1. BaSr2NiS2O2 (P1): vdW-DF-cx (remark: doubtful: it includes the strain energy of another functional's geometry) energy of mixing from BaSr2NiO4 and BaSr2NiS4 in the C2/c structure 93.44 meV/atom